Calculated properties

* amorphous TiSi$_2$O$_6$ network, reaction Si-O + H2O → Si-OH + H-O of one molecule with one Si-O bond, one scissile bond (1.61 Å, chosen for a low TS), attacked Si center bound to 4 O, leaving-group O to 1 Si and 2 Ti at 111° and 138° to the scissile bond: PBE0-D3(BJ) on r²SCAN+rVV10 geometries (remark: not checked against measurements; a learned potential made the glass; other bonds change too; the search is unsure in glasses with a metal; counted from a lower form of the glass) pre-reaction complex (PRC) formation energy from the free gas molecule and the empty glass host -1.01 eV
* amorphous Si2N2O, reaction Si-N + CH3OH → Si-OCH3 + H-N of one molecule with one Si-N bond, at one 1.74 Å bond picked for a low product, with the attacked Si bonded to 1 O and 3 N, and the leaving N to 3 Si at angles of 115° and 121° to the bond: r²SCAN on r²SCAN+rVV10 geometries (remark: not checked against measurements; a learned potential made the glass; other bonds change too) pre-reaction complex (PRC) formation energy from the free gas molecule and the empty glass host 0.39 eV
* amorphous InGaZnO$_4$ network, reaction Ga-O + H2O → Ga-OH + H-O of one molecule with one Ga-O bond, at a 1.87 Å Ga–O bond taken as representative, attacked Ga coordinated to 5 O, leaving O to 1 Ga, 2 Zn and 1 In at angles of 103°, 106° and 131° to the bond: PBE0-D3(BJ) on r²SCAN+rVV10 geometries (remark: not checked against measurements; a learned potential made the glass; other bonds change too; the search is unsure in glasses with a metal) pre-reaction complex (PRC) formation energy from the free gas molecule and the empty glass host -0.20 eV
* SiCO glass without hydrogen (carbon content 9 at.%, represented by Si$_{42}$C$_{10}$O$_{64}$), reaction Si-O + H2S → Si-SH + H-O of one molecule with one Si-O bond, one typical bond, r = 1.63 Å, θ(Si–O–Si) = 134°, nearest neighbors of attacked Si: 4 O, of leaving O: 2 Si: r²SCAN on r²SCAN+rVV10 geometries (remark: not checked against measurements; the glass is a bond-switching model) pre-reaction complex (PRC) formation energy from the free gas molecule and the empty glass host -0.18 eV
* amorphous As2Se3, reaction Se-Se + H2O → Se-OH + H-Se of one molecule with one Se-Se bond, at one 2.36 Å bond picked as typical, with the attacked Se bonded to 1 Se and 1 As, and the leaving Se to 1 Se and 1 As at an angle of 108° to the bond: rev-vdW-DF2 on r²SCAN+rVV10 geometries (remark: not checked against measurements; a learned potential made the glass) pre-reaction complex (PRC) formation energy from the free gas molecule and the empty glass host -0.36 eV
* Si$_{22}$C$_{22}$O$_{33}$H$_{66}$ model of organosilicate glass (SiCOH) with a methyl-to-silicon ratio of 1, reaction Si-CH3 + H2S → Si-SH + CH4 of one molecule with one Si-CH3 bond, at one typical 1.84 Å bond, attacked Si bonded to O at 1.62, 1.63, 1.63 Å and C at 1.84 Å, leaving C bonded to 3 H and 1 Si at 111°, 111° and 111° to the bond: PBE0-D3(BJ) on r²SCAN+rVV10 geometries (remark: not checked against measurements; the glass is a bond-switching model) pre-reaction complex (PRC) formation energy from the free gas molecule and the empty glass host -0.27 eV
* amorphous GeSe network, reaction Ge-Se + HCl → Ge-Cl + H-Se of one molecule with one Ge-Se bond, one typical bond, r = 2.4 Å, θ(Ge–Se–Ge) = 98°, nearest neighbors of attacked Ge: 4 Se, of leaving Se: 2 Ge: rev-vdW-DF2 on r²SCAN+rVV10 geometries (remark: not checked against measurements; a learned potential made the glass) pre-reaction complex (PRC) formation energy from the free gas molecule and the empty glass host 0.20 eV